First-principles data

Task: estimate the r²SCAN with HSE06 band edges result for NbN on top of diamond(100) (remark: this method failed its lab check).
Answer: Schottky barrier Φ_n 4.24 eV and Schottky barrier Φ_p 1.06 eV

Q: What does r²SCAN+rVV10 with HSE06 band edges give for monolayer InSe on TiN(110) (remark: the sheet didn't stay whole; this method failed a lab check: a barrier's change between two contacts, against spectra)?
A: The Schottky barrier Φ_n is 0.629 eV and the Schottky barrier Φ_p is 1.783 eV.

Q: What does r²SCAN with HSE06 band edges give for Cu on top of Si(110)?
A: The Schottky barrier Φ_n is 0.44 eV and the Schottky barrier Φ_p is 0.68 eV.
As measured, Cu on Si has a Schottky barrier for electrons of 0.69 eV (n-type) and a Schottky barrier for holes of 0.46 eV (p-type, etched surface).

Task: estimate the r²SCAN+rVV10 with HSE06 band edges result for a Ra(100) [Im-3m]/Ga2O3(01-12) [R-3c] stack (remark: this method failed a lab check: a barrier's change between two metals on one substrate).
Answer: Schottky barrier Φ_n 0.51 eV and Schottky barrier Φ_p 4.12 eV

Task: estimate the r²SCAN with HSE06 band edges result for BeCu on top of 3C-SiC(100) (remark: this method failed its lab check).
Answer: Schottky barrier Φ_n 0.57 eV and Schottky barrier Φ_p 1.65 eV

Q: What does r²SCAN+rVV10 with HSE06 band edges give for I4/m Nb5Se4(100) on Pnma Sb2S3(100) (remark: this method failed a lab check: a barrier's change between two metals on one substrate)?
A: The Schottky barrier Φ_n is 0.60 eV and the Schottky barrier Φ_p is 1.18 eV.

Q: What does r²SCAN+rVV10 with HSE06 band edges give for Cu(111) deposited on AlN(10−10)?
A: The Schottky barrier Φ_n is 3.14 eV.

Task: estimate the r²SCAN+rVV10 with HSE06 band edges result for Ag(111) deposited on Bi2O3(010).
Answer: Schottky barrier Φ_n 1.28 eV